Compound	Space group	Case	Theory	Remark	Surface energy [J m-2]	measured
Fe3Ni5Si (iron nickel silicide)	P4/mmm	(100) face	r²SCAN	-	2.30	-
Zn16S15 (zinc sulfide)	I-43m	(321) face	r²SCAN	-	0.69	-
AlTaO4 (aluminum tantalum oxide)	C2/m	(40-1) face	r²SCAN	-	0.97	-
Th2TiO6 (thorium titanium oxide)	C2/c	(20-1) face	r²SCAN	-	1.03	-
Sc20O19 (scandium oxide)	I4/m	(130) face	r2SCAN+rVV10	-	1.43	-
Ag3As2O7(11-1) surface	C2/c	-	r²SCAN	-	0.36	-
K4Cu2Te2S(111) surface	Pbcn	-	r²SCAN	perhaps lowered by a distortion	0.25	-
Ba2Sc8Ir5Pd3	I4/mmm	(001) surface	GGA-PBEsol	-	0.22	-
Ba4WO7 (barium tungsten oxide)	P2_1/c	(010) face	r²SCAN	perhaps lowered by a distortion	0.62	-
GdCu5In	R-3m	(01-15) surface	r²SCAN	-	1.43	-
Sc2SiO5	P-1	(100) surface	r²SCAN	-	1.08	-
body-centered cubic V(321) surface	-	-	r²SCAN	-	2.89	V (bcc, Im-3m): mean surface energy = 2.5 J/m²